Relaxed structures from a DFT study of the gas-phase ligand exchange SiH3Br + AlH3 → SiH4 + AlH2Br

They can include metastable forms and fragments. Learned potentials proposed many of the starting structures.

The reactants' complex (1 Al, 1 Br, 6 H and 1 Si atoms, singlet), relaxed in ωB97X-D3(BJ):
9
pbc="F F F"
Si 0.144 -0.108 1.626
H 0.636 -0.818 2.827
H 1.089 0.932 1.183
H -1.238 0.368 1.805
Br 0.111 -1.694 0.02
Al -0.169 0.22 -1.796
H -0.863 1.186 -0.728
H -1.08 -0.56 -2.836
H 1.371 0.474 -2.101
